First-principles data

Task: estimate the DFT (PBEsol) result for ScIrSi3 in I4mm.
Answer: mean density of states in a window of roughly ±0.2 eV centred on EF 0.316 states/eV per atom, Voigt–Reuss–Hill shear modulus 42.06 GPa, isotropic Young's modulus in the Voigt–Reuss–Hill (VRH) scheme 114.6 GPa, C11 177.9 GPa, C12 101.7 GPa and C13 113.8 GPa

Q: What does DFT-LDA give for Re3Sn in Pm-3n?
A: The mean density of states in a window of roughly ±0.2 eV centred on EF is 1.008 states/eV per atom.

Task: estimate the MS-B86bl result for Au2B in P63/mmc.
Answer: mean density of states in a window of roughly ±0.2 eV centred on EF 0.316 states/eV per atom

Q: What does optB88-vdW give for BaZrCu in P4/nmm (on the lattice of BaZrPt)?
A: The mean density of states in a window of roughly ±0.2 eV centred on EF is 1.283 states/eV per atom.

Q: What does DFT (PBEsol) give for cubic MgLaScCd in F4̄3m (+1% axial strain in the [100] direction)?
A: The mean density of states in a window of roughly ±0.2 eV centred on EF is 1.221 states/eV per atom, the mean carrier speed at the Fermi energy is 2.437 10⁵ m/s, the strain energy is 0.395 meV per atom and the uniaxial stress (tension positive) is 0.515 GPa.

Task: estimate the DFT (PBEsol) result for tetragonal Y₄AsS₃ in I4/mmm (same cell size and shape as Y₄SbS₃).
Answer: mean density of states in a window of roughly ±0.2 eV centred on EF 0.424 states/eV per atom

Task: estimate the r2SCAN meta-GGA result for Hf2Ru3Ni in R-3m.
Answer: mean density of states in a window of roughly ±0.2 eV centred on EF 1.083 states/eV per atom, Drude ħω_p (rms average over x, y and z) 3.482 eV, ab-plane unscreened plasma frequency 3.605 eV, bare c-axis plasma frequency ωp,c 3.221 eV, ρ0λ averaged over transport directions 10.52 10⁻¹⁶ Ω m² and basal-plane ρλ 9.798 10⁻¹⁶ Ω m²

Q: What does r2SCAN+SOC give for tetragonal dihafnium nitride in I4₁/amd?
A: The mean density of states in a window of roughly ±0.2 eV centred on EF is 0.414 states/eV per atom and the E − E(P3̄m1) is 44.53 meV per atom.

Task: estimate the DFT (PBEsol) result for hexagonal LuC₈ in P6/mmm.
Answer: mean density of states in a window of roughly ±0.2 eV centred on EF 0.187 states/eV per atom, Voigt–Reuss–Hill shear modulus 114.5 GPa, isotropic Young's modulus in the Voigt–Reuss–Hill (VRH) scheme 287.9 GPa, C11 796.0 GPa, C12 118.8 GPa and C13 50.83 GPa

Q: What does AM05 give for rhombohedral Mg₂Co₃Ga in R3̄m (+1% (0001) biaxial strain)?
A: The mean density of states in a window of roughly ±0.2 eV centred on EF is 0.975 states/eV per atom, the spin polarisation in the vicinity of the Fermi level is -56.81 % and the max. atomic spin moment ms is 1.320 μ_B.

Q: What does GW (G0W0@PBE) give for trigonal ZrMoSe₃Te in P3m1 (+1% (0001) biaxial strain)?
A: The mean density of states in a window of roughly ±0.2 eV centred on EF is 0.297 states/eV per atom.

Q: What does HSE06 hybrid DFT give for tetragonal Ba₂SbBr in P4/mmm (same cell size and shape as Sr₂SbBr)?
A: The mean density of states in a window of roughly ±0.2 eV centred on EF is 0.052 states/eV per atom.